Computed values

1. orthorhombic Cr3Ta8O24 (Pmm2, No. 25): r²SCAN+U MFP above which phonons contribute half of κ_L at room temperature from the Boltzmann transport equation with r²SCAN+U 51.8 nm, relative weight of four-phonon processes in the scattering of heat-conducting phonons at room temperature (r2SCAN+U Boltzmann transport) 7.3 %
2. tetragonal Al2TeSe2 (I41md, No. 109): r²SCAN+rVV10 lattice thermal conductivity along the most conductive direction at room temperature (BTE, r2SCAN) 3.97 W/m-K
3. FeAl2O4 spinel: Meep, on r²SCAN with the gap of HSE06 wire-grid PER at 365 nm 0.0 dB, wire-grid polarizer transmittance at 365 nm 96 %
4. rhombohedral CaNi(CO3)2 (R-3, No. 148): r²SCAN+U, with HSE06's ε∞ static dielectric constant 7.5
5. beta-Ga2O3: HSE calculated smallest valence-to-conduction band separation at the same k-point 4.17 eV, calculated SOC-corrected band gap 4.17 eV, mass per unit volume 5.91 g cm⁻³, energy above the lowest-energy combination of other phases -315 meV atom⁻¹; vs measured: smallest direct gap = 4.9 eV (β, ARPES), band gap = 4.8 eV (approximate), density = 5.88 g/cm³ (β, X-ray density)
6. triclinic Sr2Co(SO3)3 (P-1, No. 2), temperature: 300: Boltzmann equation in PET-OMat, on a structure that the potential relaxed and DFT didn't (remark: without scattering by spins) κ_lat along the b axis at room temperature from the phonon Boltzmann equation with a machine-learned potential 0.71 W/m-K, c-axis phonon thermal conductivity κ_ph at room temperature (Boltzmann transport equation, MLFF) 1.04 W/m-K
7. monoclinic SiTeS (P21/c, No. 14): r²SCAN+rVV10 mass per unit volume 3.57 g cm⁻³, energy above the lowest-energy combination of other phases 28 meV atom⁻¹, cohesive energy of the solid 3.86 eV atom⁻¹
8. YTiSbO6 (P312): Boltzmann equation in r²SCAN Wigner coherence term as a fraction of the total lattice thermal conductivity at room temperature (r2SCAN, Boltzmann transport) 2.77 %, ratio of maximum to minimum directional lattice thermal conductivity at room temperature from the Boltzmann transport equation with the r2SCAN functional 1.27, 300 K lattice thermal conductivity (LTC) in the lowest-κ direction from r2SCAN Boltzmann transport calculations 7.43 W/m-K, r2SCAN Boltzmann-equation mean phonon linewidth relative to frequency at room temperature 1.67 %, lattice thermal conductivity (κ_xx + κ_yy + κ_zz)/3 at room temperature in r2SCAN 8.76 W/m-K